DFT results

tetragonal CuMgPd2 in I4/mmm, no. 139, pair: Cu Pd by PET-MAD, in a cluster expansion on structures that the potential relaxed and DFT didn't (remark: or higher) => temperature of complete disorder from a cluster expansion fitted to a machine-learned potential 4000 K
tetragonal Ag3Hg2In3Te8 in P-4, no. 81, pair: Ag Hg by PET-MAD, in a cluster expansion on structures that the potential relaxed and DFT didn't (remark: or higher) => temperature of complete disorder from a cluster expansion fitted to a machine-learned potential 4000 K